Computed values

Task: estimate the RPBE ΔSCF on r²SCAN+rVV10 geometries result for a surface Ti atom (bonded to 6 Si, and to O, Cl and Mo of the adsorbate; 0.1 Å above the adsorbate-free surface's top heavy atom) beside reacted MoOCl4 (split into Cl2Mo (on Si and Ti), O (on Si and Ti) and 2 × Cl (on Ti)) on bare C54-TiSi2(001) (coverage 0.64 per nm²) (remark: its lab check passed, but had no case like this; the thin slab distorts; the surface is metastable, as it has a lower form; its calibration, in a metal, may not carry over; other products may be lower).
Answer: Ti 2p3/2 core-level binding energy relative to EF (calibrated against one experimental peak) 454.11 eV

Task: estimate the r²SCAN ΔSCF on r²SCAN+rVV10 geometries result for a surface Ti atom (bonded to 4 O and F, and to I of the adsorbate; 1.7 Å below the adsorbate-free surface's top heavy atom) beside reacted SiH2I2 (split into FH2ISi (with F from the slab, with no bond to the surface) and I (on Ti)) on fluorine-terminated anatase TiO₂(101) with 5.2 terminal and 5.2 bridging F atoms per square nanometre (adsorbate coverage of 0.86 per nm²) (remark: its lab check passed, but had no case like this; its calibration, in a metal, may not carry over; other products may be lower; less sure, as electrons probably drifted into a level that the hole pulls down; less sure for a transition metal in a compound).
Answer: Ti 2p3/2 core ionization energy (relative to the vacuum level of the surface with no adsorbate, calibrated using one experimental peak) 464.72 eV

Q: What does r²SCAN ΔSCF on r²SCAN+rVV10 geometries give for a surface Ti atom (bonded to 9 Ti, and to O of the adsorbate; level with the adsorbate-free surface's top heavy atom; one of 3 alike) beside reacted acetic acid (split into C2H3O (on Ti) and OH (on Ti)) on clean Ti(0001) surface (adsorbate coverage of 0.84 per nm²) (remark: its lab check passed, but had no case like this; other products may be lower)?
A: The Ti 2p3/2 core-level binding energy relative to EF (calibrated against one experimental peak) is 453.81 eV, the titanium 2p3/2 core-electron binding energy shift (ΔCEBE) from the same level in the substrate is 0.09 eV, the initial-state contribution to the Ti 2p3/2 core-level shift relative to the substrate peak is 0.23 eV and the final-state (screening) contribution to the Ti 2p3/2 binding energy shift from the substrate line is -0.14 eV.

Q: What does PBEsol ΔSCF on r²SCAN+rVV10 geometries give for a surface Ti atom (bonded to 5 N, and to Cl of the adsorbate; 0.1 Å above the adsorbate-free surface's top heavy atom) beside the adsorbed product of the step ZrCl4 → ZrCl3* + Cl* on bare TiN(100) surface (adsorbate coverage of 0.86 per nm²) (remark: its lab check passed, but had no case like this; its calibration, in a metal, may not carry over; the product may have lower forms)?
A: The Ti 2p3/2 core-level binding energy relative to EF (calibrated against one experimental peak) is 455.21 eV.